Calculated properties

1. VRu$_3$C [Pm$\bar{3}$m]: r2SCAN largest atom-resolved magnetic moment 1.67 μB, saturation magnetisation μ_0M_s 0.15 T, abs((N_↑ − N_↓)/(N_↑ + N_↓)) at E$_F$ 69 %, energy change from FM to the most stable non-FM ordering 17 meV per magnetic atom
2. ScGeH [Cmcm]: r2SCAN V/N 13.2 A^3/atom
3. NdTiO2N [Pnma]: r2SCAN, of the electrons alone, at long wavelengths refraction index 2.918, birefringence magnitude 0.607
4. Sb$_2$SeS$_2$ [P3m1]: r2SCAN V/N 26.6 A^3/atom